compound; space group; case; theory; remark; result
TaMnGe (10-10) surface; No. 189; outermost layer a half-occupied layer of Mn, subsurface TaMnGe; r²SCAN; -; WF 4.2 eV
Zn2As2O7; No. 15; point defect H_i; r2SCAN with HSE06 band edges; -; "unpaired electron count at charge +1 0.00; unpaired electron count at charge 0 1; unpaired electron count at charge -1 0.00"
TlBaVO4 (1 0 1) surface; No. 62; outermost layer 2 O, subsurface Tl; r²SCAN; -; surface energy 0.3 J/m²
SrSnV2O8; No. 15; point defect Si_V; r2SCAN with HSE06 band edges; -; emission FWHM at 300 K for electron capture in charge state 0 0.72 eV
La3SnO6 (10-11) surface; No. 148; outermost layer O, subsurface La, from the bulk band edges; r²SCAN; -; E_vac − E_CBM 0.9 eV
ScNiGa2 (0 2 1) surface; No. 63; outermost layer Sc, subsurface Ga; r²SCAN; -; surface energy 1.6 J/m²
Sr2ZnSbP; No. 11; point defect Al_Zn; r2SCAN+rVV10 with HSE06 band edges; -; "unpaired electron count at charge +1 0.00; unpaired electron count at charge 0 1"
Mn2.333Ni0.667V2O8; No. 64; random-alloy phase; r2SCAN+U; -; "site-averaged size of the atomic-sphere spin moment on manganese 4.12 μB; site-averaged size of the atomic-sphere spin moment on nickel 1.69 μB"
BaMgO2; No. 129; point defect H_i; HSE; -; "E(-/+) - E_VBM 3.13 eV; E_CBM - E(-/+) 1.05 eV"
Bi3SeS3; P21/m; (10-1) surface, ending in half a plane of Bi over SeS2; r2SCAN+rVV10; -; Δz of surface Bi (positive away from the slab center) 0.32 angstrom
Nd(SO4)(OH); No. 14; point defect O_i, at the chemical potential limit most favorable to the defect; r2SCAN with HSE06 band edges; -; "defect formation energy ΔHD,q (q = +2, EF = EV) 0.15 eV; defect formation energy ΔHD,q (q = +1, EF = EV) 1.21 eV; defect formation energy ΔHD,q (q = 0, EF = EV) 3.33 eV; defect formation energy ΔHD,q (q = -1, EF = EV) 6.83 eV; defect formation energy ΔHD,q (q = -2, EF = EV) 10.35 eV"
LiGeSe2; P-1; Sb on Se's site, site 2i at 0.29 0.78 0.4; r2SCAN with HSE06 band edges; further charges may be stable; "ZPL (h⁺ capture at q = -1) 1.12 eV; Franck-Condon shift dFC for capture of a hole by a center of charge -1 0.35 eV; average vibrational quantum for hole capture by a center of charge -1 27 meV; lower limit of the Huang-Rhys parameter for hole capture at q = -1 13.0; classical hole capture barrier from the configuration coordinate diagram (initial charge -1) 0.43 eV; peak photon energy emitted if hole capture by the -1 charge state is radiative 0.78 eV"
diamond cubic Si; -; Zn_Si-Ga_Si associate; HSE; -; "binding energy Eb (positive if bound) for Ga_Si (q = -1) + Zn_Si (q = +1) -> (Ga_Si–Zn_Si) (q = 0) 1.18 eV; binding energy Eb (positive if bound) for Ga_Si (q = -1) + Zn_Si (q = 0) -> (Ga_Si–Zn_Si) (q = -1) 0.95 eV"
Rb2ZnI4 (0 1 1) surface; No. 11; outermost layer Rb, subsurface I, from the bulk band edges; HSE; -; E_vac − E_CBM 1.9 eV
Nd(IO3)3; No. 14; point defect O_i; DD-RSH-CAM; 4f levels left out; "E(0/2+) - E_VBM 2.24 eV; E_CBM - E(0/2+) 4.07 eV; E(2-/0) - E_VBM 3.33 eV; E_CBM - E(2-/0) 2.97 eV"
Sr3P4; Fdd2; interstitial H, in the growth that favours it most; r2SCAN+rVV10 with HSE06 band edges; further charges may be stable; "defect formation energy ΔHD,q (q = +1, EF = EV) 0.37 eV; defect formation energy ΔHD,q (q = -1, EF = EV) 2.15 eV"